{"formula": "Au_6 on clean Si(100)-p(2×2) with buckled dimers", "case": "lowest form found, unreacted with the surface", "xc": "HSE06+D3(BJ)//r2SCAN+rVV10", "remark": "the same calculation in r2SCAN+rVV10 missed its lab check; may include a change of the surface itself; a larger cell may hold a lower, longer shape; rests on an intact structure that is metastable against reacting with the surface; the program warned about an electronic state", "binding energy per atom against isolated adatoms (positive if bound) [eV]": 0.17}